Computed values

According to r2SCAN meta-GGA, the (11-20) facet of Cd2Hg2SSe3 (#156) (10.7 Å thick layer) has a ⟨dNN⟩ of 2.576 Å, a separation of the film's two opposite outermost atomic planes of 9.093 Å and a minimum distance between any two atoms of 2.442 Å.
At the GGA-PBEsol level, the (001) facet of inverse perovskite Sr3GeO (#62) (14.1 Å thick layer) (remark: doubtful: the cell's symmetry or starting geometry may have kept it from a lower structure) shows a ⟨dNN⟩ of 2.625 Å.